Simulation summary

formula & symmetry & theory & result & expt. \\
\hline
hexagonal Yb2ReOs3 & P6_3/mmc, hexagonal & DFT-r2SCAN & density 17.38 g/cm³; energy above competing phases -16 meV/atom; cohesive energy 6.20 eV/atom; states at Fermi level 1.38 per eV per atom & - \\
monoclinic WO3 & P21/c & DFT-r2SCAN & density 7.18 g/cm³; energy above competing phases -48 meV/atom; cohesive energy 6.44 eV/atom & density 7.3 g/cm³, cohesive energy 2439.8 kJ/mol (standard enthalpy of atomisation at 298 K) \\